Simulation summary

PBEsol predicts that MgHg2S3 (100) (space group No. 36) (12.3 Å film) has a CBM depth below vacuum of 4.61 eV.
HSE06 predicts that Cs3RbNa2As2 (space group No. 156) has a computed electronic band gap of 0.80 eV.
r²SCAN+rVV10 gives NbMoO5 (space group No. 129) a density of states within about 0.4 eV of the Fermi energy of 0.313 states/eV per atom.
PBEsol predicts that MgZnTe2 (space group No. 43) has an average volume per atom of 30.6 Å³/atom.